Calculated properties

In4PSb3 (I-42m) by PBEsol => volume 32.1 Å³/atom
CuIrS₄ (Cmmm, no. 65) by HSE06 (remark: doubtful: it relaxed to a cell whose proportions differ from the given one's by over 8%) => density of states within about 0.2 eV of the Fermi level 0.597 states/eV per atom